Computed values

We ran optB88-vdW//rev-vdW-DF2 on the elementary step HCOOH* → COOH* + H* on CO-covered Mo(110) with 10.7 preadsorbed CO per nm² (in-plane cell area 1.12 nm²) (remark: the same calculation in rev-vdW-DF2 missed its lab check on clean surfaces' barriers; the barrier may be too high, as the path starts above the reactants' lowest state; any barrier to entering the layer is left out) and found that its energy of the transition state relative to the gas-phase reactant is 0.34 eV.
When the reaction Ru(CH2CHCH2)2(cod)* → Ru(CH2CHCH2)(CH2CHCH)(cod)* + H* on Ru(0001) precovered with 10.1 H per nm² (1.59 nm² cell, cod: 1,5-cyclooctadiene) is calculated with RPBE//rev-vdW-DF2 (remark: the search may have missed a lower arrangement of the layer; the barrier may be too low, as DFT didn't follow the whole path; any barrier to entering the layer is left out), the energy of the transition state relative to the gas-phase reactant is 1.33 eV.